Computed values

| Formula | Symmetry | Functional | Magnetization M [μB per atom] |
|---|---|---|---|
| BaCeCuSe3 | Cmcm | r²SCAN+rVV10 | 0.0 |
| monoclinic Li$_{4}$VI$_{6}$F | Cm | r²SCAN+U+rVV10 | 0.0 |